Within rev-vdW-DF2, O in place of one Si atom 0.5 Å below the Si-terminated tetragonal WSi2(112) surface (O relaxes off the site) is found to have a height of O above the clean surface's top atoms of 0.37 Å, a displacement of O from the lattice site of 1.67 Å, a distance from O to the nearest Si of 1.65 Å, a Bader charge of O of -1.34 e and a largest displacement of a host atom of 0.29 Å. Within rev-vdW-DF2, subsurface interstitial O under the Si-terminated NiSi2(111) surface (the most weakly bound atom of an adsorbed layer of 5.9 O atoms/nm² (3 per cell), with the others left on the surface, most stable site up to 2.58 Å deep) (remark: the layer reconstructs the surface, and other reconstructions may be lower; a whole plane shifted sideways, so it may depend on the slab's size) is found to have a height of O above the clean surface's top atoms of -0.52 Å, a distance from O to the nearest Si of 1.70 Å, a distance from O to the nearest Ni of 2.02 Å, a distance from O to the nearest other O of the layer of 2.63 Å and a Bader charge of O of -1.55 e. Within rev-vdW-DF2, O in place of one Co atom 3.8 Å below the Co/Si-terminated CoSi2(110) surface (O relaxes off the site) is found to have a height of O above the clean surface's top atoms of -2.66 Å, a displacement of O from the lattice site of 1.13 Å, a distance from O to the nearest Si of 1.72 Å, a Bader charge of O of -1.61 e and a largest displacement of a host atom of 0.27 Å. substitutional O at the Ni site 0.2 Å below the Al/Ni-terminated NiAl(110) surface (O displaced from the lattice site after relaxation) was studied in rev-vdW-DF2 (remark: metastable, as the impurity lies lower away from the site), where its height of O above the clean surface's top atoms equals 0.07 Å, its displacement of O from the lattice site equals 1.29 Å, its distance from O to the nearest Al equals 1.93 Å, its distance from O to the nearest Ni equals 1.98 Å, its Bader charge of O equals -1.59 e and its largest displacement of a host atom equals 0.35 Å. O in place of one Al atom in the top plane of the Al-terminated Al3Ti(110) surface (O relaxes off the site) was studied in rev-vdW-DF2, where its height of O above the clean surface's top atoms equals 0.47 Å, its displacement of O from the lattice site equals 1.96 Å, its distance from O to the nearest Al equals 1.76 Å, its distance from O to the nearest Ti equals 1.81 Å, its Bader charge of O equals -1.32 e and its largest displacement of a host atom equals 0.30 Å. Within rev-vdW-DF2, the O in-diffusion saddle point at the (111)-oriented Rh surface (between the most favorable on-surface site and the most favorable site in the first 2.15 Å below the surface, 1.8 O atoms/nm²) is found to have a height of O above the clean surface's top atoms of -0.81 Å, a distance from O to the nearest Rh of 1.87 Å and a Bader charge of O of -0.80 e. the O adatom on Ru(0001) (1.7 × 10¹⁴ O atoms/cm², lowest-energy position) was studied in rev-vdW-DF2, where its height of O above the clean surface's top atoms equals 1.20 Å, its distance from O to the nearest Ru equals 2.00 Å and its Bader charge of O equals -0.84 e. Within rev-vdW-DF2, substitutional O at the Si site 4.9 Å below the Ni/Si-terminated NiSi(111) surface (b < a < c setting, O relaxes off-site) (remark: a whole plane shifted sideways, so it may depend on the slab's size) is found to have a height of O above the clean surface's top atoms of -4.80 Å, a displacement of O from the lattice site of 0.96 Å, a distance from O to the nearest Si of 1.82 Å, a distance from O to the nearest Ni of 1.99 Å, a Bader charge of O of -1.42 e and a largest displacement of a host atom of 0.42 Å. Within rev-vdW-DF2, O substituting for one W atom at a depth of 4.4 Å in W(110) (O displaced from the lattice site after relaxation) is found to have a height of O above the clean surface's top atoms of -4.46 Å, a displacement of O from the lattice site of 1.28 Å, a distance from O to the nearest W of 2.08 Å, a Bader charge of O of -1.17 e and a largest displacement of a host atom of 0.18 Å.